Simulation summary

Compound  Space group  Case  Theory  Remark  Result
the reaction NbF5(g) + 9/2 SiH3N(CH3)2(g) → NbSi2(s) + 9/2 CH3NCH2(g) + 5/2 SiF2(g) + 9 H2(g)  -  -  RPBE//rev-vdW-DF2  this method missed its lab check, putting depositions too far uphill  reaction energy without zero-point or thermal corrections 6.18 eV; free energy change of the reaction at 200 °C, 1 bar of each gas -1.35 eV; free energy change of the reaction at 300 °C, 1 bar of each gas -2.67 eV; free energy change of the reaction at 400 °C, 1 bar of each gas -4.01 eV
3C-SiC  F-43m  interstitial N, 3C polytype, charge 0, spin 1/2, about C2v symmetry, nucleus: Si with 1 N at 1.70 Å and 3 C at 1.85 to 1.90 Å, 2.52 Å from the atom with the most spin, mean of 2 alike  PBEsol on HSE06 geometries  the isotropic part lacks core polarization  ²⁹Si isotropic hf coupling (Axx + Ayy + Azz)/3 -80.3 MHz; anisotropic part b of the silicon-29 hyperfine interaction (where A∥ = a + 2b) -4.55 MHz
gas-phase dissociation HfCl(NMe2)2 → HfCl(NMe2) + NMe2  -  -  ωB97M-V//ωB97X-D3(BJ)  not checked against measurements; the spin-orbit correction may lower a closed shell slightly too much  bond strength (BDE, 0 K) 3.79 eV
monoclinic (P21/c) HfO2 with Gd on 6.25% and Ti on 3.12% of cation sites and compensating vacancies on 1.56% of O sites  -  stress-free, one quasi-random Hf29Gd2TiO63 cell  GGA-PBEsol  not checked against measurements  smallest pseudocubic lattice constant 5.128 Å; pseudocubic lattice parameter bpc, with apc ≤ bpc ≤ cpc 5.187 Å; pseudocubic long-axis length 5.281 Å
zinc-blende GaAs  F-43m  Mg on Ga's site, in the growth that favours it most, with chemical potentials relative to the elements of -1.28 eV for Mg and -0.85 eV for Ga  r²SCAN with HSE06 band edges  not checked against measurements  defect formation energy at the valence band maximum (q = -1) 1.10 eV; defect formation energy E^f for a mid-gap Fermi level 0.42 eV
amorphous In2O3  -  In atom (bonded to 6 O; to 5 O without the defect; 2.79 Å from the defect) at interstitial H (charge -1; as a hydroxyl; nearest metals In at 2.5 Å, In at 2.5 Å, In at 2.6 Å, In at 2.8 Å and In at 2.8 Å)  r²SCAN  not checked against measurements; a learned potential made the glass; it may ionize in a larger cell; metals trap two of the electrons, and in HSE06 such forms are almost never as stable as charge +1; includes a lasting rearrangement of the glass; without the cell's charged background, about 0.2 eV higher per unit of positive charge; with the core hole its sign may differ  initial-state In 1s binding energy relative to the average for indium in the defect-free film 0.19 eV; initial-state indium 1s core-electron binding energy minus that of the same atom without the defect -0.34 eV
the gas-phase oxidative addition CuCl + HCl → CuHCl2  -  -  ωB97X-D3(BJ)  -  Hirshfeld partial charge on the Cu atom of the first reactant 0.42 e; bond distance d(Cl–H) (reactant 2, reacting bond) 1.28 Å; Mayer bond order of the reacting Cl-H bond in the second reactant 0.99; q_Hirshfeld(Cl) in reactant 2 -0.13 e
gas-phase dissociative electron attachment e⁻ + allyl → C2H3 + CH2⁻  -  parent molecule: allyl radical  CCSD(T)//ωB97X-D3(BJ)  not checked against measurements  thermodynamic threshold (T = 0 K) 4.62 eV
Os  P6_3/mmc, #194  free-standing 0.43 nm thick (0001) film, 2 atomic layers, 300 K, current along [1-100]  r²SCAN  not checked against measurements  G_ball/W (ΔEF = -0.2 eV) 7.75 G₀/nm; G_ball/W (ΔEF = -0.1 eV) 7.97 G₀/nm; G_ball/W (ΔEF = +0.1 eV) 9.73 G₀/nm; G_ball/W (ΔEF = +0.2 eV) 10.3 G₀/nm
F-covered monoclinic HfO2(-111), 18.3 F atoms/nm²  -  reaction Hf(CH3COO)* + F* + CH3COOH(g) → Hf(CH3COO)2* + HF(g) at a top Hf atom (originally bonded to already come out onto the surface, 6.3 Å from its site, and has 6 F), in a rebuilt form of the surface, 1.31 nm² cell  RPBE//r²SCAN+rVV10  not checked against measurements; a state may be metastable; crowded by its periodic images; the surface has many rebuilt forms, and lower ones may exist; the surface is metastable, as it has a lower form  reaction energy of the ligand's uptake 0.32 eV
O-deficient antipolar orthorhombic (Pbca) Hf0.25Zr0.75O2 with 6.25% of the O sites vacant, uncompensated  -  stress-free, one quasi-random Zr24Hf8O60 cell  r²SCAN+rVV10  not checked against measurements  relative energy with respect to the ferroelectric Pca2_1 phase -17.3 meV per formula unit
4-layer stack of GaS in AbbA BccB CaaC AbbA stacking  -  sites lettered from the bottom, anions in capitals  r²SCAN+rVV10  -  in-plane lattice constant held at the single-layer value 3.576 Å
amorphous indium-zinc oxide (2:1 In:Zn)  -  O atom (bonded to 4 In at 2.09 to 2.23 Å), defect-free, quenched sample 2  HSE06 on r²SCAN geometries  such values missed their lab check; a learned potential made the glass  ¹⁷O C_Q 1.62 MHz
gas-phase reaction LaCl3(NMe3) → LaCl3 + NMe3  -  -  CCSD(T)//PBE0-D3(BJ)  not checked against measurements  bond dissociation enthalpy at 298 K 148.1 kJ mol⁻¹
H2O/2OH defect from one additional water molecule in amorphous In-Ga-Zn-O (cation composition 5:1:3)  -  at a site beside a void where it rests at charge 0 as two hydroxyls, with O bonded to In at 2.09 Å, In at 2.21 Å, and O bonded to Zn at 2.06 Å, In at 2.16 Å, In at 2.45 Å, Fermi level at the conduction band minimum, against water vapour  HSE06 (relaxed in HSE06)  a learned potential made the glass; not checked against measurements, and a related check on crystals missed; without dispersion; one site in one model; includes a lasting rearrangement of the glass  E_f (q = 0) -1.18 eV
gaseous (cyclopentadienyl)trimethoxotitanium (TiCp(OMe)3)  -  C atom (bonded to 3 H and O; one of 3 alike), isolated molecule  HSE06 ΔSCF on r²SCAN+rVV10 geometries  -  C 1s CEBE (vs. vacuum, calibrated to one measured line) 291.80 eV; C 1s BE shift from C with 4 bonded H neighbors in CH4 vapor 0.96 eV
pristine Ru(0001) surface  -  reaction Cu(acac)2 → Cu(acac)* + acac* (dissociative adsorption), 1.01 nm² cell  rev-vdW-DF2//r²SCAN+rVV10  r2SCAN+rVV10 missed its lab check on barriers; a higher saddle may lie on the way; a lower path may exist; crowded by its periodic images; the saddle covers only a later part of the step; the saddle covers only part of the step  barrier height with respect to the start of the path 0.21 eV; TS energy vs. separated reactants -2.84 eV; reverse barrier height Eb,rev 0.27 eV; overall reaction barrier, maximum energy rise from any state to a subsequent state 0.21 eV
2H-MoS2  P63/mmc  K on Mo's site  DD-RSH-CAM  not converged with the cell's size  acceptor level (0/-1) above Ev 0.31 eV; acceptor level (0/-1) below Ec 1.15 eV
vapor-phase elimination of atomic Cl from SiCl3(NiPr2) to give SiCl2(NiPr2)  -  -  ωB97M-V//ωB97X-D3(BJ)  not checked against measurements  bond strength (BDE, 0 K) 4.85 eV
a-Ta2O5 with a surface OH coverage of 4.7 per nm²  -  reaction [C5H7O2]* + HfCl4 → Cl* + [C5H7O2]HfCl3* at a full inhibitor layer of acetylacetone (enol) (bound by Hacac + OH* → C5H7O2* + H2O; 3.1 per nm²), 1.27 nm² cell  HSE06-D3(BJ)//r²SCAN+rVV10  not checked against measurements; in the adsorbed product the ligand only bridges to the surface; one patch of a glass that a learned potential made; the slab has a lower form  reaction energy from the separated reactants to the adsorbed products -1.32 eV
amorphous mixed oxide of indium, gallium and zinc in the atomic proportions 4:1:1  -  In atom (bonded to 6 O; 2.23 Å from the defect) at an O vacancy (charge +2; the missing O was bonded to 3 In and 1 Ga; nearest metals In at 2.2 Å, In at 2.3 Å, In at 2.4 Å, Ga at 2.4 Å and In at 3.1 Å)  r²SCAN  not checked against measurements; a learned potential made the glass; without the cell's charged background, about 0.2 eV higher per unit of positive charge; with the core hole its sign may differ  initial-state In 1s binding energy relative to the average for indium in the defect-free film 0.72 eV; initial-state indium 1s core-electron binding energy minus that of the same atom without the defect 0.78 eV
single Rh adatom on a pseudomorphic monolayer Rh film on Cu(111)  -  -  r²SCAN+rVV10  this method missed its lab check on metal adatoms; the slab's magnetism may be an artefact; the added element's arrangement is assumed  ΔE_ads from the free atom (negative = exothermic) -3.972 eV
amorphous mixed oxide of indium, gallium and zinc in the atomic proportions 1:3:6  -  O atom (of a hydroxyl; neighbours Zn at 2.08 Å (which has 5 O), Zn at 2.15 Å (5 O), In at 2.32 Å (6 O); H at 0.966 Å; 0.97 Å from the defect) at interstitial H (charge +1; as a hydroxyl; nearest metals Zn at 2.5 Å, Zn at 2.5 Å, Zn at 2.5 Å, In at 2.6 Å and Zn at 3.1 Å)  r²SCAN with a full core hole  such values missed their lab check; a learned potential made the glass  O K-edge XAS onset shift vs. the same atom in the defect-free structure 1.69 eV; change in oxygen K-edge X-ray absorption centroid energy from that of the same atom without the defect 0.87 eV
amorphous In-Ga-Zn oxide (In:Ga:Zn = 4:2:3)  -  Ga atom (bonded to 4 O; 3.32 Å from the defect) at an O vacancy (charge 0; the missing O was bonded to 3 In and 1 Zn; nearest metals In at 1.9 Å, In at 2.2 Å, Zn at 2.3 Å, In at 2.3 Å and Zn at 3.2 Å)  r²SCAN  not checked against measurements; a learned potential made the glass; it may ionize in a larger cell; with the core hole its sign may differ  initial-state Ga 1s binding energy relative to the average for gallium in the defect-free film -0.01 eV; initial-state gallium 1s core-electron binding energy minus that of the same atom without the defect -0.01 eV